DFT results

VTaC2 [P4/mmm], (110) surface, 8.7 Å film by LDA → density of states within about 0.2 eV of the Fermi energy 0.573 states/eV per atom
L12 hafnium trialuminide (1 1 1) surface, film 21.1 angstroms in thickness by PBE → density of states within about 0.2 eV of the Fermi energy 0.401 states/eV per atom
molybdenum digermanide, thin (001)-oriented layer, ca. 12 Å thick, outermost germanium exchanged for arsenic by r2SCAN → density of states within about 0.2 eV of the Fermi energy 0.755 states/eV per atom
NiIrSi<sub>2</sub> (1 0 0) surface [Pmn2<sub>1</sub>], film 12.2 angstroms in thickness by PBE → density of states within about 0.2 eV of the Fermi energy 0.332 states/eV per atom
CaGe (0 0 1) surface [Cmcm], film 11.8 angstroms in thickness by r2SCAN (remark: doubtful) → density of states within about 0.2 eV of the Fermi energy 0.206 states/eV per atom
FeB-type titanium monosilicide (0 0 1) surface [Pnma], film 5.0 angstroms in thickness by AM05 → density of states within about 0.2 eV of the Fermi energy 1.218 states/eV per atom
MnCoSeTe [P3m1] by LDA → density of states within about 0.2 eV of the Fermi energy 1.032 states/eV per atom, mean Fermi speed 2.551 10⁵ m/s, spin polarization near the Fermi level -39.05 %, largest local spin magnetic moment μ<sub>spin</sub> 3.812 μ_B
NiTiSi<sub>4</sub> (11-20) surface [R-3m], film 3.6 angstroms in thickness by LDA → density of states within about 0.2 eV of the Fermi energy 0.488 states/eV per atom
PbMg, thin (100)-oriented layer, slab thickness of about 11 Å, indexed in the ordered cell, Mg atoms nearest the surface replaced with In by LDA → density of states within about 0.2 eV of the Fermi energy 0.424 states/eV per atom
Al<sub>2</sub>AsSb (0 1 0) surface [Cm], film 5.3 angstroms in thickness by LDA → density of states within about 0.2 eV of the Fermi energy 0.259 states/eV per atom
WTaSi<sub>4</sub> (0 1 0) surface [Cmmm], film 8.0 angstroms in thickness by r2SCAN → density of states within about 0.2 eV of the Fermi energy 0.322 states/eV per atom
NbScS<sub>4</sub> [P2/m] by PBEsol → density of states within about 0.2 eV of the Fermi energy 0.141 states/eV per atom
AgCoV (1 0 0) surface [Imm2], film 7.5 angstroms in thickness by PBEsol (remark: doubtful) → density of states within about 0.2 eV of the Fermi energy 1.080 states/eV per atom
TaWMo2 [Fm-3m], (110) surface, 4.5 Å film by r2SCAN+rVV10 (remark: doubtful) → density of states within about 0.2 eV of the Fermi energy 0.821 states/eV per atom
PdNiGe2 [Pmc21], (010) surface, 18.0 Å film by BLYP → density of states within about 0.2 eV of the Fermi energy 0.422 states/eV per atom
Cu<sub>3</sub>Li [I4/mmm] by PBEsol+D3(BJ) → density of states within about 0.2 eV of the Fermi energy 0.309 states/eV per atom, mean Fermi speed 8.835 10⁵ m/s
Bi<sub>3</sub>Se<sub>4</sub> [R-3m] by PBE+D3(BJ) → density of states within about 0.2 eV of the Fermi energy 0.389 states/eV per atom
marcasite-type copper diselenide (0 1 0) surface, film 6.1 angstroms in thickness by PBEsol → density of states within about 0.2 eV of the Fermi energy 0.511 states/eV per atom
ferrite (iron), (0 0 1) surface plane, film 7.1 angstroms in thickness by PBE → density of states within about 0.2 eV of the Fermi energy 1.083 states/eV per atom, spin polarization near the Fermi level -42.97 %, largest local spin magnetic moment μ<sub>spin</sub> 2.919 μ_B
RhPt [P4/mmm], (110) surface, 5.8 Å film by PBEsol → density of states within about 0.2 eV of the Fermi energy 1.806 states/eV per atom
NbSSe [P-3m1], two-dimensional (2D) nanosheet, 1L by PBE+D3(BJ) → density of states within about 0.2 eV of the Fermi energy 0.904 states/eV per atom
TaMoSe4 [C2/m], sheet, 2 layers by PBE+D3(BJ) → density of states within about 0.2 eV of the Fermi energy 0.598 states/eV per atom
Sn<sub>4</sub>Cu<sub>3</sub>Au (10-10) surface [P-3m1], film 3.6 angstroms in thickness by PBE+D3(BJ) → density of states within about 0.2 eV of the Fermi energy 0.428 states/eV per atom
CoFeSi<sub>4</sub> (11-20) surface [R-3m], film 3.8 angstroms in thickness by PBEsol (remark: doubtful) → density of states within about 0.2 eV of the Fermi energy 0.778 states/eV per atom